DFT results

AgPtCuAl₅ (P4mm, tetragonal); DFT-PBEsol; mean atomic volume 15.0 Å³ per atom